DFT results

[BLYP] Zr5Ir3 (P63/mcm), Au substituting for Ir, 16.7% Au: DOS within ~0.4 eV of EF = 0.962 states/eV per atom
[PBEsol+DMFT] C54 TiSi2 (Fddd), Rh substituting for Ti, 6.25% Rh: maximum long-time d-shell magnetic moment in the paramagnetic phase = 0.088 μ_B, largest unscreened (instantaneous) d-shell local moment = 1.640 μ_B